According to PBEsol, a random distribution of Zn on the Mo sublattice of cubic molybdenum (Mo) (space group Im-3m, No. 229) (6.0 per 100 lattice sites) has a shortest distance from Zn to the nearest Zn of 2.62 Å, a shortest distance from Zn to the nearest Mo of 2.66 Å and a shortest distance from Mo to the nearest Mo of 2.62 Å.